Within PBEsol ΔSCF on r²SCAN+rVV10 geometries, an N atom (bonded to 2 C and Si; one of 4 alike) of gaseous tetrakis(dimethylamino)silane (Si(NMe2)4) (isolated molecule) is found to have a core-level N 1s binding energy (from the vacuum level, calibrated to one measured line) of 403.72 eV and a core-level N 1s binding-energy shift (relative to N bonded to 3 H in gaseous NH3) of -1.80 eV. Within HSE06 ΔSCF on r²SCAN+rVV10 geometries, an N atom (in H3N2Ru; bonded to 2 H, N and Ru) of the adsorbed product of the step O-Ru(C5H5)* + N2H4 → O-Ru(NHNH2)* + CpH (earlier: RuCp2 binds at O-H and loses Cp as CpH) on (101) surface of α-cristobalite SiO2 with a single-silanol density of 4.9 nm⁻² (coverage 0.61 per nm²) (remark: its lab check passed, but had no case like this; the product may have lower forms) is found to have a core-level N 1s binding energy (from the vacuum level of the adsorbate-free surface, calibrated to one measured line) of 407.42 eV. An N atom (bonded to 2 C and Hf, and to Al of the surface) of intact adsorbed HfCp(NMe2)3 on bare (110) face of NiAl (coverage 1.08 per nm²) was studied in RPBE ΔSCF on r²SCAN+rVV10 geometries (remark: its lab check passed, but had no case like this; the hole is probably overscreened in this small cell), where its core-level N 1s binding energy (from the Fermi level, calibrated to one measured line) equals 398.84 eV. An N atom (in C6H18HfN3; bonded to 2 C and Hf) of reacted Hf(NMe2)4 (split into C6H18HfN3 (on Hf and O) and C2H7N (with H from the slab, with no bond to the surface)) on hydroxylated monoclinic HfO2 (-111) facet with 2.3 terminal OH and 2.3 μ-OH groups per nm² (coverage 0.76 per nm²) was studied in PBEsol ΔSCF on r²SCAN+rVV10 geometries (remark: its lab check passed, but had no case like this; other products may be lower), where its core-level N 1s binding energy (from the vacuum level of the adsorbate-free surface, calibrated to one measured line) equals 402.77 eV. Within r²SCAN ΔSCF on r²SCAN+rVV10 geometries, a surface N atom (bonded to H and Si, and to Ta of the adsorbate; donating an H bond to N; 0.1 Å above the adsorbate-free surface's top heavy atom) beside the adsorbed product of the step N-H* + Ta(NMe2)5 → N-Ta(NMe2)4* + HNMe2 on (0001)-oriented β-Si3N4 with surface concentrations of 6.0 × 10¹⁴ NH2/cm² and 6.0 × 10¹⁴ NH/cm² (coverage 0.67 per nm²) (remark: its lab check passed, but had no case like this; the product may have lower forms) is found to have a core-level N 1s binding energy (from the vacuum level of the adsorbate-free surface, calibrated to one measured line) of 401.06 eV, a core-level N 1s binding-energy shift (relative to the substrate's own line) of 0.64 eV, an initial-state part of the N 1s shift (relative to the substrate's own line) of 0.79 eV and a final-state (screening) part of the N 1s shift (relative to the substrate's own line) of -0.15 eV. Within r²SCAN ΔSCF on r²SCAN+rVV10 geometries, an N atom (bonded to 2 C and Hf, and to 2 Mo of the surface) of intact adsorbed Hf(NMe2)4 on O-covered Mo(110) (0.50 ML, threefold sites, 2×1) (coverage 0.89 per nm²) (remark: its lab check passed, but had no case like this; partly dissociated, with a bond stretched by over 18%; at best metastable, as a reacted form is lower) is found to have a core-level N 1s binding energy (from the Fermi level, calibrated to one measured line) of 398.41 eV. Within r²SCAN ΔSCF on r²SCAN+rVV10 geometries, an N atom (in C12H33HfN4; bonded to H, 2 C and Hf; donating an H bond to O) of reacted Hf(NEtMe)4 (turned into C12H33HfN4 (with H from the slab, on O and Zr)) on monoclinic ZrO2(-111) hydroxylated to 4.5 bridged OH groups/nm² (coverage 0.75 per nm²) (remark: its lab check passed, but had no case like this; other products may be lower) is found to have a core-level N 1s binding energy (from the vacuum level of the adsorbate-free surface, calibrated to one measured line) of 403.85 eV. An N atom (in C6H18N3Sn; bonded to 2 C and Sn, and to Ru of the surface; one of 2 alike) of reacted Sn(NMe2)4 (split into C6H18N3Sn (on Ru) and C2H6N (on Ru)) on adsorbate-free Ru(0001) (coverage 0.99 per nm²) was studied in RPBE ΔSCF on r²SCAN+rVV10 geometries (remark: its lab check passed, but had no case like this; other products may be lower), where its core-level N 1s binding energy (from the Fermi level, calibrated to one measured line) equals 398.41 eV. Within RPBE ΔSCF on r²SCAN+rVV10 geometries, an N atom (bonded to 2 C and Sn) of intact adsorbed Sn(NMe2)4 on Si-terminated bare CoSi2(111) surface (outermost trilayer Si-Co-Si) (coverage 0.91 per nm²) (remark: its lab check passed, but had no case like this; partly dissociated, with a bond stretched by over 18%; at best metastable, as a reacted form is lower; the hole is probably overscreened in this small cell; a charge-transfer final state, so the main line may lie higher) is found to have a core-level N 1s binding energy (from the Fermi level, calibrated to one measured line) of 398.18 eV. Within r²SCAN ΔSCF on r²SCAN+rVV10 geometries, an N atom (bonded to 2 C and Si, and to Co of the surface) of intact adsorbed SiMe3(NMe2) on bare Co(0001) (coverage 1.19 per nm²) (remark: its lab check passed, but had no case like this) is found to have a core-level N 1s binding energy (from the Fermi level, calibrated to one measured line) of 399.12 eV. Within r²SCAN ΔSCF on HSE06 geometries, an added N atom (bonded to 1 H at 1.02 Å and 3 Zn at 1.94 to 2.03 Å; 2.0 Å into the amorphous InGaZn4O7 from the interface) at N on O's site with added H (charge 0; 1.7 Å into the amorphous InGaZn4O7 from the interface) in a stack of a-Al2O3/a-InGaZn4O7 stack (remark: atoms' shifts narrowly missed their lab check; one small model of the interface; a lower structure may be missing) is found to have a core-level N 1s binding energy (from the valence band maximum of amorphous InGaZn4O7, calibrated to one measured line) of 395.68 eV. Within r²SCAN ΔSCF on r²SCAN+rVV10 geometries, an N atom (bonded to H and 2 C, and to Al of the surface) of intact adsorbed HNMe2 on bare, unpassivated (0001) surface of the α polymorph of Al2O3 (coverage 0.73 per nm²) is found to have a core-level N 1s binding energy (from the vacuum level of the adsorbate-free surface, calibrated to one measured line) of 406.33 eV. An N atom (bonded to 2 C and Sn, and to Si of the surface) of intact adsorbed Sn(NMe2)4 on p(2×2) asymmetric-dimer reconstruction of clean Si(100) (coverage 0.85 per nm²) was studied in PBEsol ΔSCF on r²SCAN+rVV10 geometries (remark: its lab check passed, but had no case like this; at best metastable, as a reacted form is lower), where its core-level N 1s binding energy (from the vacuum level of the adsorbate-free surface, calibrated to one measured line) equals 404.70 eV. Within r²SCAN ΔSCF on r²SCAN+rVV10 geometries, an N atom (bonded to 2 C and Si) of gaseous (diethylamino)trimethylsilane (SiMe3(NEt2)) (isolated molecule) is found to have a core-level N 1s binding energy (from the vacuum level, calibrated to one measured line) of 403.38 eV, a core-level N 1s binding-energy shift (relative to N bonded to 3 H in gaseous NH3) of -2.14 eV, an initial-state part of the N 1s shift (relative to N bonded to 3 H in gaseous NH3) of -0.31 eV and a final-state (screening) part of the N 1s shift (relative to N bonded to 3 H in gaseous NH3) of -1.83 eV. Within PBEsol ΔSCF on r²SCAN+rVV10 geometries, an N atom (bonded to 2 C and Sn, and to Ga of the surface; one of 2 alike) of intact adsorbed Sn(NMe2)4 on amorphous InGaZnO4 with 6.9 OH per nm² (coverage 0.86 per nm²) (remark: its lab check passed, but had no case like this; one small patch, and a learned potential made the glass; the surface is metastable, as it has a lower form; at best metastable, as a reacted form is lower) is found to have a core-level N 1s binding energy (from the vacuum level of the adsorbate-free surface, calibrated to one measured line) of 403.86 eV. Within RPBE ΔSCF on r²SCAN+rVV10 geometries, an N atom (bonded to 2 C and In; one of 6 alike) of gaseous tris(N,N'-diisopropylformamidinato)indium (In(iPr-fmd)3) (isolated molecule) (remark: its lab check passed, but lacked some of these elements) is found to have a core-level N 1s binding energy (from the vacuum level, calibrated to one measured line) of 402.61 eV and a core-level N 1s binding-energy shift (relative to N bonded to 3 H in gaseous NH3) of -2.91 eV.